Simulation summary

Zn3Ta2O8 [C2/c, No. 15], Sc(Zn) (site 2 of 2), substituted fraction x = 1/6
functional: HSE06
remark: doubtful: the result may have an error that comes from the set-up or the analysis
largest single-site spin moment (m_max): 0.262 μ_B

SrNi2F6 [P-31m, No. 162]
functional: AM05+U
largest single-site spin moment (m_max): 1.852 μ_B

EuI2(100) surface [Pnma, No. 62], 12.1 Å thick
functional: HSE06
largest single-site spin moment (m_max): 6.985 μ_B

CmCl3 [P63/m]
functional: HSE12
largest single-site spin moment (m_max): 6.795 μ_B

Ag2Cr2SiS6 [C2/m, No. 12]
functional: GGA-PBEsol
remark: not the ground state
largest single-site spin moment (m_max): 2.688 μ_B

BaMo2F8 [Immm], (010) surface, 12.5 Å film
functional: r2SCAN+D3(BJ)
remark: not the ground state
largest single-site spin moment (m_max): 1.930 μ_B

MnPt2Se6, 2D form
functional: r²SCAN
largest single-site spin moment (m_max): 3.373 μ_B

Gd3InO6 [Cmc2_1, No. 36]
functional: SCAN+rVV10
largest single-site spin moment (m_max): 6.834 μ_B

α-TeVO4(001) surface [P2_1/c, No. 14], 6.0 Å thick
functional: GGA-PBEsol
largest single-site spin moment (m_max): 0.673 μ_B

Cs2LiMnO4 [Cmc2_1, No. 36]
functional: r2SCAN+rVV10
largest single-site spin moment (m_max): 1.531 μ_B

SrTiVO5 [C2/c, No. 15]
functional: HSE06
remark: doubtful: differences from other cells or methods may come from unequal k-meshes, smearings or other settings
largest single-site spin moment (m_max): 0.771 μ_B

Ni2PtF8(001) surface [C2/m, No. 12], 12.5 Å thick
functional: HSE06
remark: not the ground state
largest single-site spin moment (m_max): 1.802 μ_B